DFT results

Formula, System, Method, Remark, Result
formation of WO2Cl and GeH3Cl from WO2Cl2 and GeH3 via gas-phase abstraction, -, ωB97X-D3(BJ), -, W-Cl distance (reacting bond in the first reactant) 2.25 Å; W-Cl Mayer bond order (reacting bond in the first reactant) 1.09; Hirshfeld charge on the W in the first reactant 0.78 e
V_O near the amorphous-Al2O3/ZnO(11-20) interface, "depth in a-Al2O3 = 0.5 Å, relative to interface 1", r2SCAN, one site in one model; shallow levels aren't counted; a lower structure may be missing, stable charge across the gap of ZnO 2 e
amorphous In-Ga-Zn oxide (In:Ga:Zn = 1:4:1), "Ga atom (neighbours O at 1.87, 1.87, 1.91 and 2.01 Å; H at 1.80 Å; nearest metal In at 2.95 Å; 1.8 Å from the defect) at interstitial H (charge -1; as H on metal; nearest metals Ga at 1.8 Å, In at 1.9 Å, Ga at 2.8 Å, Ga at 3.0 Å and Zn at 3.2 Å)", LAK on r2SCAN geometries, such values missed their lab check; a learned potential made the glass; usually not the lowest form at this charge, quadrupole coupling C_Q of ⁷¹Ga 21.2 MHz; field-gradient asymmetry η 0.12
the reaction CH3OH* → CH3O* + H* on Ir(111) precovered with 1.9 acac per nm², "1.61 nm² cell, acac: acetylacetonate", harmonic transition-state theory on r2SCAN+rVV10//rev-vdW-DF2, "the same calculation in rev-vdW-DF2 missed its lab check on clean surfaces' barriers; the barrier may be too high, as the path starts above the reactants' lowest state; any barrier to entering the layer is left out", "log10 of the reaction probability per collision from the gas (300 °C, if the layer doesn't block it) -1.6"